* Li2InAlSe4 (I-42m), Pb substituting for In, 1 in 4: DFT-HSE06 calculated gap between filled and empty levels 0.000 eV
* O$_8$PVY$_2$ (I-4m2), F$_{\mathrm{O}}$ center (next to 1 P), 1 of 24 replaced: DD-r2SCANH calculated gap between filled and empty levels 3.267 eV, net spin moment of the cell 1 μB, largest spin moment on one atom 0.793 μB
* ordered Hg$_{0.75}$Zn$_{0.25}$Te (Amm2), As$_{\mathrm{Te}}$ center (next to 3 Hg and 1 Zn), 12.5% As doping: rev-vdW-DF2 calculated gap between filled and empty levels 0.000 eV
* K2MnH6 (Fm-3m), Re substituting for Mn, 1 in 4: DFT-HSE06 calculated gap between filled and empty levels 1.726 eV, net spin moment of the cell 10 μB, largest spin moment on one atom 2.677 μB
* GeIn$_2$Te (I-42d): DFT-r2SCAN calculated gap between filled and empty levels 0.174 eV
* AsCuO$_4$Tl$_2$ (P2$_1$), Si$_{\mathrm{As}}$ center, 1 of 4 replaced: vdW-DF2 calculated gap between filled and empty levels 0.278 eV
* O$_{12}$Ru$_2$Y$_5$ (C2/m), Rh$_{\mathrm{Ru}}$ center, 1 of 4 replaced: DFT-PBEsol calculated gap between filled and empty levels 0.000 eV
* antiperovskite Ba3SnO (Pm-3m), P substituting for Sn, 1 in 7: DFT-HSE06 calculated gap between filled and empty levels 0.000 eV
* AgAsK$_2$ (Cmcm), Mn$_{\mathrm{Ag}}$ center, 25% Mn doping: DFT-HSE06 calculated gap between filled and empty levels 0.696 eV, net spin moment of the cell 4 μB, largest spin moment on one atom 4.014 μB
* Mn$_2$Sb$_2$Sr (P-3m1), Sn$_{\mathrm{Sb}}$ center, 1 of 12 replaced: r2SCAN+rVV10 calculated gap between filled and empty levels 0.000 eV
* InMoO4F (C2/m), P substituting for O (site 3 of 3), 1 in 16: DFT (LDA) calculated gap between filled and empty levels 0.727 eV
* ordered GaP$_{0.625}$Sb$_{0.375}$ (R3): HSEsol calculated gap between filled and empty levels 0.190 eV
* Ge13Si (R3), P substituting for Ge (site 5 of 5), 1 in 52: GFN1-xTB (tight binding) calculated gap between filled and empty levels 0.000 eV
* ordered Ga$_{0.5}$Al$_{0.5}$P$_{0.5}$Sb$_{0.5}$ (P3m1), Ga$_{\mathrm{P}}^{0}$ center (site 1 of 3), 48-atom supercell: DFT-PBEsol (remark: doubtful: the moment doesn't fit the electron count, so bands are partly filled on this k-mesh) calculated gap between filled and empty levels 0.000 eV
* KSbZn (P-6m2): vdW-DF calculated gap between filled and empty levels 0.000 eV
* chalcopyrite BCuS$_2$, Sb$_{\mathrm{Cu}}$ center, 1 of 8 replaced: GW (G₀W₀@r2SCAN) calculated gap between filled and empty levels 0.761 eV
* GeHfO$_8$Sn$_2$ (Cm), Va$_{\mathrm{O}}^{0}$ center (site 6 of 8), 36-atom supercell: DFT-PBEsol calculated gap between filled and empty levels 1.071 eV
* BrI$_2$NbO (C2), Va$_{\mathrm{I}}^{0}$ center (site 1 of 2), 30-atom supercell: HSE06+D3(BJ) calculated gap between filled and empty levels 1.036 eV, net spin moment of the cell 1 μB
* cubic lanthanum oxide (Ia-3), Mo$_{\mathrm{La}}$ center (site 1 of 2), 1 of 16 replaced: HISS calculated gap between filled and empty levels 3.092 eV, net spin moment of the cell 3 μB, largest spin moment on one atom 2.139 μB
* pentavanadium octasulfide (C2/m): DFT-r2SCAN calculated gap between filled and empty levels 0.000 eV
* BaPbZn (P6$_3$/mmc), Mg$_{\mathrm{Zn}}$ center, 1 of 8 replaced: DFT-r2SCAN calculated gap between filled and empty levels 0.000 eV
* Hf3Sn2S2Se8 (P-3m1), neutral Se vacancy (site 4 of 4), 45-atom cell: r2SCAN+D3(BJ) (remark: doubtful: the moment doesn't fit the electron count, so bands are partly filled on this k-mesh) calculated gap between filled and empty levels 0.000 eV, calculated widest gap near the Fermi level 0.309 eV
* BiInPt$_2$Ti$_2$ (Fdd2), Au$_{\mathrm{Pt}}$ center, 1 of 8 replaced: DFT-HSE06 calculated gap between filled and empty levels 0.749 eV, net spin moment of the cell 1 μB, largest spin moment on one atom 0.930 μB
* ordered W$_{0.5}$Mo$_{0.5}$S$_{1.5}$Se$_{0.5}$ (P-3m1), P$_{\mathrm{Se}}$ center, 1 of 6 replaced: HSE06+D3(BJ) calculated gap between filled and empty levels 0.000 eV
* NbSe$_4$Zr, Bi$_{\mathrm{Zr}}$ center in a sheet, 1 of 6 replaced: vdW-DF3-opt2 calculated gap between filled and empty levels 0.000 eV
* HgPb$_2$S$_6$Sn$_3$ (P1), Bi$_{\mathrm{Sn}}$ center (site 2 of 3), 1 of 9 replaced: DFT-HSE06 calculated gap between filled and empty levels 0.000 eV
* ordered HgS$_{0.1}$Se$_{0.1}$Te$_{0.8}$ (P1), P$_{\mathrm{Te}}$ center (site 7 of 8), 1 of 16 replaced: DFT-r2SCAN calculated gap between filled and empty levels 0.000 eV
* In6GaN7 (Imm2): r2SCAN+D3(BJ)-ATM calculated gap between filled and empty levels 0.048 eV
* ordered In$_{0.25}$Ga$_{0.75}$P$_{0.25}$Sb$_{0.75}$ (P1): DFT-HSE06 calculated gap between filled and empty levels 0.000 eV
* ordered InP$_{0.5}$As$_{0.25}$Sb$_{0.25}$ (Cm), S$_{\mathrm{As}}$ center (site 2 of 2), 1 of 4 replaced: AM05 calculated gap between filled and empty levels 0.000 eV
* ordered Cd$_{0.875}$Hg$_{0.125}$S$_{0.75}$Te$_{0.25}$ (P3m1), Cl$_{\mathrm{S}}$ center (site 1 of 6), 1 of 18 replaced: DFT-r2SCAN calculated gap between filled and empty levels 0.000 eV
* ordered In$_{0.5}$Ga$_{0.5}$N (Amm2), Pb$_{\mathrm{In}}$ center (site 2 of 3), 1 of 8 replaced: DFT-PBEsol calculated gap between filled and empty levels 0.000 eV